DFT results

Sn2SiGeSe8 (P-1), at 2 GPa by DFT (PBEsol) => longest center-to-vertex distance in the Se coordination polyhedron 2.973 Å, dilatation ΔV/V -3.927 %
AlBNP (P-6m2, no. 187), at the lattice parameters of GaBNP by r2SCAN+D3(BJ) => calculated minimum direct energy gap 1.020 eV
Nb8As3P5 (Cm, no. 8), biaxially strained by +1% in the (001) plane by DFT (PBEsol) => strain energy 2.970 meV per atom, average in-plane normal stress (+ tensile, − compressive) 2.937 GPa
MnVO3 (R3c) by MACE-MPA-0 (machine-learned potential) (remark: doubtful: it relaxed to a cell whose proportions differ from the given one's by over 8%) => lowest optical phonon frequency at Γ (imaginary shown as negative) -237.3 cm-1